Simulation summary

crystal  space group  system  functional  result
CdNiC2O6  R-3  +1% biaxial strain in the (0001) plane  SevenNet-0 (machine-learned potential)  lowest zone-center optical phonon frequency (negative if imaginary) 118.5 cm^-1
Hf2Au3Cu  P4mm  -  MACE-MPA-0 (machine-learned potential)  lowest zone-center optical phonon frequency (negative if imaginary) 58.14 cm^-1
germanium diselenide (GeSe2)  R-3m  cell parameters taken from PtSe2  r²SCAN+rVV10  lowest zone-center optical phonon frequency (negative if imaginary) 103.8 cm^-1
HfLi2Sr2Se5  C2/m  -1.5% isotropic strain within the (001) plane  PBEsol  lowest zone-center optical phonon frequency (negative if imaginary) 41.68 cm^-1
TiMoTe4  Pmmn  on the lattice of ZrMoTe4  rVV10  lowest zone-center optical phonon frequency (negative if imaginary) 15.89 cm^-1
AgLaMg2F8  I4/mmm  -  r2SCAN  lowest zone-center optical phonon frequency (negative if imaginary) -189.0 cm^-1; orientationally averaged electronic relative permittivity εr,∞ 2.454; static refractive index n(0) averaged over directions 1.566; refractive index difference ne − no 0.014
Ni4W  I4/m  -  PBEsol  lowest zone-center optical phonon frequency (negative if imaginary) 182.2 cm^-1
TiVNb2N2  Imm2  -  PBEsol  lowest zone-center optical phonon frequency (negative if imaginary) 157.4 cm^-1
In2AlMgSr2  Cm  -  PET-OMAD-S (machine-learned potential)  lowest zone-center optical phonon frequency (negative if imaginary) 50.00 cm^-1
MoTiS4  R3m  -2.4% axial strain along [1-100] at fixed cross-section  r²SCAN+D3(BJ)  lowest zone-center optical phonon frequency (negative if imaginary) 34.57 cm^-1
ZrHfSe3Te  P3m1  -1% isotropic strain within the (0001) plane  rVV10  lowest zone-center optical phonon frequency (negative if imaginary) 23.19 cm^-1
ordered ZnSe0.25Te0.75  I-42m  -  PBEsol  lowest zone-center optical phonon frequency (negative if imaginary) 56.15 cm^-1
V2SSe2Te  P3m1  -  r²SCAN+D3(BJ)  lowest zone-center optical phonon frequency (negative if imaginary) 23.31 cm^-1
FePtAl2  P4/mmm  -  r2SCAN  lowest zone-center optical phonon frequency (negative if imaginary) 138.8 cm^-1
La6LuScO2  Fm-3m  +0.5% biaxial strain in the (001) plane  r2SCAN  lowest zone-center optical phonon frequency (negative if imaginary) 42.70 cm^-1
Zn2PtTa  P4mm  -  PET-OMat-S (machine-learned potential)  lowest zone-center optical phonon frequency (negative if imaginary) 94.32 cm^-1